{"formula": "O8SiSrV2", "sg": "#164", "xc": "r2SCAN meta-GGA", "remark": "doubtful: the cell's symmetry or starting geometry may have kept it from a lower structure", "hole mass (harmonic mean over directions) [m_e]": 1.790}